Sr3MgCd3La in I4/mmm
functional: OFR2
remark: doubtful: it includes the strain energy of another functional's geometry
ΔE_mix vs. P4/mmm Sr₃Mg₄La and P4/mmm Sr₃Cd₄La: 2.148 meV atom⁻¹